| Formula | Space group | Case | Theory | Result |
|---|---|---|---|---|
| K₂ThSeS₂ | C2/m | Se-on-S antisite, under the most favorable growth conditions for the defect | r2SCAN+rVV10 with HSE06 band edges | defect formation energy E^f for a mid-gap Fermi level 0.02 eV |
| Mg₃Si₆P₈ | P4₃32 | S replacing P, at (0.11, 0.14, 0.38), Wyckoff 24e, for the growth condition that minimizes the defect's E_f | r2SCAN with HSE06 band edges | defect formation energy of the +1 charge state for E_F at the valence band edge -0.31 eV; defect formation energy of the 0 charge state for E_F at the valence band edge 1.97 eV; defect formation energy of the -1 charge state for E_F at the valence band edge 3.76 eV |
| FeV2Se4 | Cm | (20-1) surface, ending in Se over Se and Fe | r2SCAN | work function 5.45 eV |
| (100)-oriented Gd₂Ti₄O₁₁ surface | C2/c | O-terminated, with Gd beneath | r2SCAN | vertical relaxation of surface oxygen (negative towards the centre of the slab) 0.12 Å |